| formula | space group | system | theory | remark | result |
|---|---|---|---|---|---|
| alpha-aluminum oxide | - | Ag<sub>i</sub> defect, charge +2, spin 1/2, about Ci symmetry, nucleus: Ag with 6 O at 2.07 to 2.18 Å and 2 Al at 2.30 Å, part of the defect and with the most spin | PBEsol on HSE06 geometries | transition-metal guests' couplings missed their lab check; the orbital term is left out, and may be large | silver-107 anisotropic hyperfine interaction parameter b (with A∥ = a + 2b) 29.4 MHz |
| Pd diffusion in the Ru bulk | - | - | RPBE | the same calculation in r2SCAN missed its lab check | energy of substitutional Pd above the most favourable Pd configuration there 0.00 eV; relative stability of the Pd_Ru–V_Ru pair (energy above the most stable Pd state there) 2.44 eV |
| Si<sub>0.5</sub>Ge<sub>0.5</sub>(100)-(2×1) with one H on each dimer atom, then O added at 3.3 per nm² | - | recoil ejection of SiO from the surface, kick along the outward normal to the group SiO as a whole with ligands that it shared with its neighbours, which has 3 Si-Ge and 1 O-Si bonds to the surface and whose Si lies 3.54 Å below the highest atom, 1.22 nm² cell at 0 K, one trajectory after a recoil of 14.81 eV | r²SCAN molecular dynamics | - | restoring force on the SiO group at t = 6.86 fs 9.80 eV/Å; restoring force on the SiO group at t = 14.94 fs 5.05 eV/Å; restoring force on the SiO group at t = 23.72 fs 2.57 eV/Å; restoring force on the SiO group at t = 34.13 fs 1.51 eV/Å; restoring force on the SiO group at t = 46.13 fs 0.76 eV/Å; restoring force on the SiO group at t = 56.53 fs 0.13 eV/Å |
| pristine Ta(110) | - | C atom (in C3H7O; bonded to 3 H and C; one of 2 alike) of reacted iPrOH (split into C3H7O (on Ta) and H (on Ta)), coverage 0.81 per nm² | RPBE ΔSCF on r²SCAN+rVV10 geometries | other products may be lower | E<sub>B</sub>(C 1s) (E<sub>F</sub> = 0, calibrated to one experimental line) 284.89 eV |
| the reaction cyclo[CH2CH2CH2CH2CH2CH2CH2CH]* → cyclo[CH2CH2CH2CH2CH2CH2CHCH]* + H* on Al/Cu-terminated θ-CuAl2(101) | - | - | harmonic transition-state theory on rev-vdW-DF2 | this method missed its lab check on barriers | log10 of the rate constant of the forward reaction in s⁻¹ at 200 °C 2.6; log10 of the rate constant of the forward reaction in s⁻¹ at 300 °C 4.5; log10 of the rate constant of the forward reaction in s⁻¹ at 400 °C 5.8; log10 of the backward rate constant in site⁻¹ s⁻¹ at 300 °C and unit coverages 7.1 |
| hydroxylated anatase TiO<sub>2</sub>(001) at a terminal OH coverage of 4.7 nm⁻² | - | I atom (in H2ISi; bonded to Si; accepting 2 H bonds from O) of reacted SiH2I2 (split into H2ISi (on O) and I (on Ti)), coverage 0.78 per nm² | HSE06 ΔSCF on r²SCAN+rVV10 geometries | not checked against measurements; the real surface's full reconstruction is left out; other products may be lower | ΔBE(I 3d5/2) vs. I bonded to Si in SiH<sub>2</sub>I<sub>2</sub>(g) -1.22 eV |
| amorphous In-Ga-Zn-O (In:Ga:Zn = 3:2:1) | - | O atom (bonded to 1 In and 2 Ga; 2.43 Å from the defect) at an O vacancy with one H 2.3 Å away (charge -1; as H on metal; the missing O was bonded to 2 In and 2 Ga; the metals nearest to the vacant site are In at 1.8 Å, Ga at 2.2 Å, In at 2.4 Å, Ga at 2.4 Å and In at 2.8 Å) | LAK on r²SCAN geometries | such values missed their lab check; a learned potential made the glass; metals trap two of the electrons, and in HSE06 such forms are almost never as stable as charge +1 | ¹⁷O QCC (C_Q) 4.16 MHz |
| NiCl<sub>2</sub> adsorbed on (110)-oriented, Al/Ni-terminated NiAl after prior adsorption of 3.2 CH<sub>3</sub>CH(CH<sub>2</sub>)CH<sub>3</sub> per nm² | - | 0.94 nm² cell | r²SCAN+rVV10//rev-vdW-DF2 | the same calculation in rev-vdW-DF2 missed its lab check on clean surfaces; it may split as it lands | energy of adsorption (negative = exothermic) -2.83 eV; change in adsorbate binding energy from the clean surface (positive = weakened, negative = strengthened) -0.06 eV |
| originally bare rutile-type SnO<sub>2</sub>(110) slab with 1.6 O nm⁻² removed and 2 F added in place of each | - | reaction O(surface) + F2(g) → 2 F(surface) + 1/2 O2(g), 1.29 nm² cell | HSE06//r²SCAN+rVV10 | not checked against measurements; sensitive to the slab's thickness | mean ΔE<sub>rxn</sub> from zero up to this coverage -5.16 eV |
| penetration of atomic silicon into the aluminum-terminated (110) surface of Al<sub>3</sub>Ti | - | 1.4 Si atoms/nm², from its most stable site up to 2.15 Å deep to that 2.15 to 5 Å deep | rev-vdW-DF2 | not checked against measurements; metastable, as a structure with a displaced host atom lies over 1 eV lower; a lower minimum on the outer side makes the barrier from there higher; the saddle leads to a state with a displaced host atom; not the effective barrier, as the route passes a lower minimum that would trap the atom | energy of the saddle point relative to the starting site, without zero-point energy 0.70 eV |
| wurtzite gallium nitride | P6<sub>3</sub>mc | Mg<sub>Ga</sub> defect, charge -1, C3v symmetry, local vibrational mode: the 2nd highest of 2, in a phonon gap | RPBE at r²SCAN's lattice | its lab check passed, but had no case like this | ω<sub>harm</sub> 360 cm^-1 |
| β-phase Si<sub>3</sub>N<sub>4</sub>(0001) with surface group densities of 6.0 nm⁻² (NH<sub>2</sub>) and 6.0 nm⁻² (NH) | - | reaction Hf-N-H* + TiCl4 → Hf-N-TiCl3* + HCl (next cycle's ligand exchange; following N-H* + HfCl4 → N-HfCl3* + HCl and then N-HfCl3* + NH3 → N-HfCl2(NH2)* + HCl and then N-HfCl2(NH2)* + NH3 → N-HfCl(NH2)2* + HCl and then N-HfCl(NH2)2* + NH3 → N-Hf(NH2)3* + HCl; the grafted Hf is bonded to one N and two NH2 of the surface), 1.50 nm² cell | r²SCAN+rVV10 | the saddle covers only a later part of the step; the saddle may be that of another motion | Bader charge of the reacting H atom at the transition state 0.34 e; Bader charge of the reacting Ti atom at the transition state 2.09 e; Bader charge of the reacting Cl atom at the transition state -0.38 e |
| monoclinic hafnia | - | nearest-neighbor Al<sub>Hf</sub>–Sn<sub>Hf</sub> pair, charge 0, spin 1/2, about C1 symmetry, nucleus: Hf with 7 O at 2.03 to 2.28 Å, 2.28 Å from the atom with the most spin | HSE06 | a lower, rearranged state exists; the isotropic part lacks core polarization | ¹⁷⁷Hf Fermi contact hyperfine interaction -15.7 MHz; ¹⁷⁷Hf dipolar HFC A<sub>dip</sub> (A∥ = A<sub>iso</sub> + 2A_dip) -0.81 MHz |
| reaction HCOOH* → HCO* + OH* on Rh(211) precovered with 1.7 hfac per nm² | - | 1.78 nm² cell, hfac: hexafluoroacetylacetonate | harmonic transition-state theory on rev-vdW-DF2 | this method missed its lab check on clean surfaces' barriers; the layer has a lower arrangement that the search missed; the search may have missed a lower arrangement of the layer | log10 of the rate constant of the forward reaction in s⁻¹ at 200 °C 4.8; log10 of the rate constant of the forward reaction in s⁻¹ at 300 °C 6.1; log10 of the rate constant of the forward reaction in s⁻¹ at 400 °C 7.1; log10 of the backward rate constant in site⁻¹ s⁻¹ at 300 °C and unit coverages 1.3 |
| gaseous BMe2(CH2Ph) | - | name: (benzyl)dimethylborane | ωB97X-D3(BJ) | - | zero-point energy 5.355 eV |
| amorphous gallium zinc oxide with an atomic Ga:Zn ratio of 1:2 | - | Ga atom (with a share of the trapped electrons; neighbours O at 1.86, 1.87 and 1.99 Å; nearest metal Zn at 2.44 Å; 2.39 Å from the defect) at interstitial H (charge -1; as a hydroxyl; nearest metals Ga at 2.4 Å, Zn at 2.5 Å, Zn at 2.5 Å, Zn at 2.7 Å and Zn at 2.7 Å) | LAK on r²SCAN geometries | such values missed their lab check; a learned potential made the glass; metals trap two of the electrons, and in HSE06 such forms are almost never as stable as charge +1; includes a lasting rearrangement of the glass | ⁷¹Ga quadrupole coupling constant (C_Q) -27.6 MHz; asymmetry η<sub>Q</sub> of the quadrupole coupling tensor 0.66 |
| amorphous In-Ga oxide (In:Ga = 3:1) | - | Ga atom (bonded to 4 O; to 5 O without the defect; 3.59 Å from the defect) at an O vacancy (charge +2; the missing O was bonded to 2 In and 2 Ga; nearest metals Ga at 2.2 Å, Ga at 2.3 Å, In at 2.3 Å, In at 2.4 Å and Ga at 3.6 Å) | LAK on r²SCAN geometries | such values missed their lab check; a learned potential made the glass | ⁷¹Ga quadrupole coupling constant (C_Q) 23.1 MHz |
| near-interface oxygen interstitial in a-HfO<sub>2</sub>/ML-MoS<sub>2</sub> | - | 5.5 Å into the amorphous HfO2 from interface 1, bonded to 1 Hf + 1 O at charge +1, bonded to 3 Hf at charge -2 | r²SCAN+rVV10 | one site in one model; a metastable level in HSE06; the glass itself may hold the carrier; includes a wider rearrangement of the stack; the defect moves or rebonds away from this site; its depth differs with its charge; the same calculation in HSE06 missed its lab check | CTL (0/-1) referenced to the VBM of single-layer MoS<sub>2</sub> 0.69 eV; CTL (-1/-2) referenced to the VBM of single-layer MoS<sub>2</sub> 0.65 eV |
| monoclinic ZrO2 | P21/c | N on O's site next to N on O's site, charge +1, spin 1/2, on the O site with 3 Zr at a mean 2.09 Å and the O site with 3 Zr at a mean 2.09 Å, about C1 symmetry, nucleus: Zr with 6 O at 2.06 to 2.29 Å and 1 N at 2.21 Å, 2.21 Å from the atom with the most spin | HSE06 | the isotropic part is numerically unsure by about 3 MHz; the isotropic part lacks core polarization | zirconium-91 principal hyperfine coupling (smallest in magnitude) 2.89 MHz; ⁹¹Zr principal hyperfine coupling constant of intermediate magnitude 5.55 MHz; largest-magnitude principal value of the ⁹¹Zr hyperfine tensor 6.06 MHz |
| third intermediate in the aqueous cleavage of the W-O bond of WO2(OH)-OWO2OH (a cluster model of WO3) by H2O2 (keeping its O-O bond) | - | 3 further explicit waters, etchant at 1 mol/L, a path on which the metal first binds the new group; at this point: with the bond whole and a new group other than water on the metal | B3LYP-D4/C-PCM | - | W–O(leaving group) distance 1.850 Å |
| gaseous SiHF2Cl | - | name: chlorodifluorosilane | G0W0@ωB97X-D3(BJ)//ωB97X-D3(BJ) | - | binding energy of occupied level 7, counted from the highest, with levels of like energy grouped 17.6 eV; binding energy of occupied level 8, counted from the highest, with levels of like energy grouped 18.3 eV |
| the reaction Al(iPr-amd)(C2H5)2* → Al(C2H5)2* + iPr-amd* on Al/Cu-terminated η2-CuAl(001) (axes b < c < a) | - | iPr-amd: N,N'-diisopropylacetamidinate | r²SCAN+rVV10//rev-vdW-DF2 | this method puts whole depositions too far uphill | surface reaction energy ΔE, each adsorbate in its own cell -0.67 eV |
| hexagonal boron nitride | - | nearest-neighbor Si<sub>B</sub>–H<sub>i</sub> pair, at the measured lattice, charge 0 | r2SCAN | such values missed their lab check, which had only other elements | initial-state B 1s BE shift vs. the perfect crystal (avg. of 6 atoms, 2.8 Å from defect center) 0.08 eV; initial-state B 1s BE shift vs. the perfect crystal (avg. of 3 atoms, 3.0 Å from defect center) 0.07 eV |
| aqueous cleavage of the Si-O bond of Si(OH)2F-OH by HF2⁻ with NH4⁺ | - | 3 further explicit waters, etchant at 1 mol/L, its parts already together, associative path | ωB97M-V/SMD//B3LYP-D4 | this method missed its lab check | gas-phase electronic contribution to the activation free energy at 25 °C -26.3 kJ/mol; continuum solvation contribution to ΔG‡ at 25 °C -8.9 kJ/mol; ZPE correction to the activation free energy at 25 °C 12.1 kJ/mol; ΔH<sub>therm</sub> contribution to ΔG‡(25 °C) -2.2 kJ/mol; entropic barrier −TΔS‡ at 25 °C 54.8 kJ/mol |